A neutral S vacancy (site 6 of 7) in Hf2Zr2S7Se (space group P3m1) (48-atom cell) was studied in r2SCAN+rVV10 (remark: doubtful: the moment doesn't fit the electron count, so bands are partly filled on this k-mesh), where its total spin magnetic moment of the cell equals 1.778 μ_B and its largest atomic spin magnetic moment equals 0.221 μ_B.
The point defect Li_Pd in Pd₃Au₃Ga₂ (space group P6̄2m, no. 189) (1 out of 9) was studied in r2SCAN+rVV10, where its D(E) averaged from about 0.4 eV below to about 0.4 eV above EF equals 0.351 states/eV per atom.
The (110) surface of CaGaI3 (space group C2/m) (6.5 Å film) was studied in HSEsol, where its calculated energy band gap equals 3.86 eV.
Tl2ZnF4 (space group I4/mmm) was studied in DFT-LDA, where its atomic volume equals 15.8 A^3/atom.
A (010)-oriented slab of Pt₅In (approximately 8 Å thick, {110} in cubic notation, with palladium replacing the outermost platinum) was studied in MS-PBEl, where its electron work function equals 4.52 eV.
Within r2SCAN+rVV10, K₂Cu₃Ge₅O₁₄ (space group P1̄, no. 2) is found to have a ΔHf of -1.64 eV atom⁻¹.
a Mg₂CuInS₄(100) slab (space group I4̄2m, no. 121) (5.6-Å-thick slab) was studied in r2SCAN+D4, where its calculated energy band gap equals 1.25 eV.
Ni₅Pd₃B₄ (space group Cm, no. 8) was studied in rSCAN (remark: doubtful: it includes the strain energy of another functional's geometry), where its ΔHf equals -0.17 eV atom⁻¹.
Ta₇GeCo₄ (space group Imma, no. 74) (large pair separation) was studied in SCAN+rVV10 (remark: doubtful: the average over energy may be far from the value at the Fermi level itself, and can even change the other way), where its D(E) averaged from about 0.4 eV below to about 0.4 eV above EF equals 0.851 states/eV per atom.
The neutral point defect V_Rb (site 1 of 2) in Rb₂ThSnS₄ (space group P2/m, no. 10) (32-atom simulation cell) was studied in hybrid DFT (HSE06), where its calculated width of the largest electronic gap close to EF equals 1.889 eV and its calculated energy of the lowest unoccupied state relative to the highest occupied state equals 0.000 eV.
The neutral point defect P_Ge in Zr₂Cu₂GeSiP₂ (space group P4̄m2, no. 115) (32-atom simulation cell) was studied in r2SCAN+SOC, where its D(E) averaged from about 0.4 eV below to about 0.4 eV above EF equals 0.201 states/eV per atom.
The (100) surface of Pb4Se3Te (space group P21/m) (10.1 Å film) was studied in hybrid DFT (HSE06), where its average distance from each atom to its closest neighbor equals 2.897 angstrom, its z_max − z_min of the slab's atomic positions equals 8.687 angstrom and its separation of the closest pair of atoms equals 2.842 angstrom.